{"compound": "clean Pt(111) surface", "system": "O atom (in Cl3MoO; bonded to Mo) of the adsorbed product of the step MoOCl4 → MoOCl3* + Cl*, coverage 0.94 per nm²", "method": "r2SCAN+rVV10", "remark": "the program warned about the relaxation's electronic state; the product may have lower forms", "bond distance R(O–Mo) [angstrom]": 1.66, "Δz above the uppermost heavy atom of the adsorbate-free surface [angstrom]": 3.1}